DFT results

Formula, Space group, System, Theory, Remark, Net moment [μB per atom]
monoclinic VHf₂Te₆, "C2/m, monoclinic", -, rVV10, -, 0.18
monoclinic Pd₂NiCo₄Fe, "Cm, monoclinic", -, BEEF-vdW, -, 1.38
orthorhombic CoFe₃Mn(110) surface, "Imm2, orthorhombic", film 4.0 angstroms in thickness, hybrid DFT (HSE06), -, 2.96
tetragonal NiCrN₂(110) surface, "I4̄2d, tetragonal", film 9.1 angstroms in thickness, DFT (r2SCAN), doubtful, 0.00
orthorhombic Ni₃PtPdCo₃, "Fmmm, orthorhombic", -, DFT-PBEsol, -, 1.03
Ti2Cu3, I4/mmm, -, DFT-PBEsol, -, 0.14
RbSmC2O6, C2/c, "(001) surface, 13.3 Å film", DFT (r2SCAN), -, 0.50
tetragonal IrCr(110) surface, "P4/mmm, tetragonal", film 16.8 angstroms in thickness, DFT-PBEsol, "doubtful: the cells may be in different spin or electronic states, so their differences needn't come from the stated change", 0.14
Co3Cu, -, "(11-20) film, about 7 Å thick ({110} on the underlying cubic axes), with Ag for the outermost Cu", AM05, -, 1.23
MnB3, C2/m, -, HSEsol, -, 0.44
monoclinic CoFe₅Mn₂Hf₄, "C2/m, monoclinic", -, HISS, -, 1.26
tetragonal Al₅Mn₂V(100) surface, "I4/mmm, tetragonal", film 9.5 angstroms in thickness, DFT-PBEsol, -, 0.66
monoclinic TiCsTe₂, "C2/c, monoclinic", -, hybrid DFT (HSE06), -, 0.25
tetragonal Cu₂PtFe(110) surface, "P4mm, tetragonal", film 3.8 angstroms in thickness, DFT (r2SCAN), -, 0.94
triclinic Cu₆Pt₅Pd₃Co₂, "P1, triclinic", -, hybrid DFT (HSE06), -, 0.34
trigonal Ir₂CaO₆(112̄0) surface, "P3̄1m, trigonal", film 10.5 angstroms in thickness, DFT-PBEsol, -, 0.14